1. ZrNbN2 (space group P4/mmm): optB88-vdW D(E) averaged from about 0.2 eV below to about 0.2 eV above EF 0.462 states/eV per atom, average Fermi velocity 8.105 10⁵ m/s
2. Sn7C (space group P-43m): LDA D(E) averaged from about 0.2 eV below to about 0.2 eV above EF 0.254 states/eV per atom
3. TaNbRu3 (space group Cmcm): r²SCAN D(E) averaged from about 0.2 eV below to about 0.2 eV above EF 0.607 states/eV per atom
4. Cd2SnPbGe2P2As2 (space group P1), +1.6% biaxial strain in the (100) plane: r²SCAN D(E) averaged from about 0.2 eV below to about 0.2 eV above EF 0.074 states/eV per atom, E_strained − E_unstrained 3.655 meV/atom, average in-plane stress (σxx + σyy)/2 (tensile > 0) 1.432 GPa
5. Ba2Ir (space group P63mc): r²SCAN D(E) averaged from about 0.2 eV below to about 0.2 eV above EF 0.663 states/eV per atom, unscreened plasma energy averaged over polarisation directions 2.575 eV, ab-plane unscreened plasma frequency 2.465 eV, free-carrier plasma energy in the c direction 2.782 eV, bulk resistivity × MFP, directional mean 29.63 10⁻¹⁶ Ω m², product of resistivity and electron mean free path in the ab plane 33.05 10⁻¹⁶ Ω m²
6. Sc2NbZn (space group P4/mmm), (100) in-plane biaxial strain of -2.4%: PBEsol+SOC D(E) averaged from about 0.2 eV below to about 0.2 eV above EF 0.927 states/eV per atom, average Fermi velocity 2.946 10⁵ m/s
7. TaIrCu (space group Imm2): optB86b-vdW D(E) averaged from about 0.2 eV below to about 0.2 eV above EF 0.535 states/eV per atom, average Fermi velocity 4.643 10⁵ m/s
8. MgScCuZn (space group F-43m): HSE D(E) averaged from about 0.2 eV below to about 0.2 eV above EF 0.453 states/eV per atom, average Fermi velocity 6.403 10⁵ m/s, VRH shear modulus G 44.32 GPa, aggregate Young's modulus Y (VRH) 110.7 GPa, elastic modulus C11 106.9 GPa, elastic modulus C12 56.67 GPa